{"formula": "second transition state in the aqueous cleavage of the Ta-N bond of TaO(OH)2-NHTaO(OH)2 (a cluster model of the oxidised surface of a nitride of Ta) by HF2⁻", "case": "3 further explicit waters, etchant at 1 mol/L, a path on which the metal first binds the new group; at this point: Ta-N breaks and H transfer", "xc": "ωB97M-V/SMD//B3LYP-D4", "Wiberg bond order between the central Ta and the leaving N": 0.03, "intrinsic atomic orbital partial charge on the central tantalum atom [e]": 1.97, "IAO charge on the leaving N [e]": -0.94}